First-principles data

formula, symmetry, theory, direct optical absorption onset E_onset at 1 μm⁻¹ [eV], calculated offset of the absorption onset above the band gap [eV], direct optical absorption onset E_onset at 10 μm⁻¹ [eV], direct-transition absorption coefficient α(589 nm) [per μm], "ideal solar cell efficiency η (thickness L = 0.5 μm, direct absorption) [%]"
monoclinic Na₄AlSbO₆, C2, r2SCAN shifted to the HSE06 gap, 5.20, 0.12, 5.60, 0.00, 0.0